clean m-HfO2(001), surface Hf atom (bonded to 6 O, and to O of the adsorbate; 1.2 Å below the adsorbate-free surface's top heavy atom) beside intact adsorbed acetic acid, surface coverage 0.95 nm⁻² / PBEsol ΔSCF on r²SCAN+rVV10 geometries (remark: its lab check passed, but had no case like this; the surface is metastable, as it has a lower form; its calibration, in a metal, may not carry over; at best metastable, as a reacted form is lower; a bond of the surface opens; less sure for a transition metal in a compound) / Hf 4f7/2 binding energy (referenced to the vacuum level of the adsorbate-free surface, calibrated to one measured line): 21.87 eV
(101)-oriented α-cristobalite SiO2 with a single-silanol surface concentration of 4.9 × 10¹⁴ cm⁻², Hf atom (in C12H30HfN3; bonded to 3 N, and to 2 O of the surface) of the adsorbed product of the step O-H* + Hf(NEt2)4 → O-Hf(NEt2)3* + HNEt2, surface coverage 0.61 nm⁻² / r²SCAN ΔSCF on r²SCAN+rVV10 geometries (remark: its lab check passed, but had no case like this; its calibration, in a metal, may not carry over; the product may have lower forms; less sure for a transition metal in a compound) / Hf 4f7/2 binding energy (referenced to the vacuum level of the adsorbate-free surface, calibrated to one measured line): 20.87 eV